Calculated properties

r2SCAN meta-GGA predicts that scheelite-type calcium selenate (300 K) has a κL along a in a single 100 nm grain of 3.8 W/(m K), a lattice thermal conductivity κL of an individual 100 nm crystallite along the b axis of 3.8 W/(m K) and a phonon thermal conductivity in the c direction inside one 100 nm grain of 2.9 W/(m K). r2SCAN meta-GGA gives Cs₃Ga₂F₉ (space group P6₃/mmc) (300 K) a lattice thermal conductivity κL of 0.91 W/(m K), a κL (isotopically pure) of 0.91 W/(m K), a lattice thermal conductivity at a grain size of 100 nm of 0.82 W/(m K), a lattice contribution to the thermal diffusivity of 0.46 mm²/s, a constant-volume heat capacity of 2.00 MJ/(m³ K) and a heat-capacity-weighted anharmonic phonon linewidth as a percentage of frequency of 7.6. r2SCAN meta-GGA gives Cr₃Pt (space group Pm3̄n) (remark: without LO-TO splitting) a maximum zone-center phonon frequency (no LO-TO splitting) of 280 cm^-1. HSE06+SOC gives holes in barium gallate (space group Cmc2₁) (remark: The holes are so heavy that they may hop rather than move in bands, which the calculation assumes) a thermopower S with 1e+18 carriers/cm³ at 600 K of 838 uV/K, a thermopower S with 1e+19 carriers/cm³ at 600 K of 639 uV/K, a thermopower S with 1e+20 carriers/cm³ at 600 K of 441 uV/K and a thermopower S with 1e+21 carriers/cm³ at 600 K of 242 uV/K.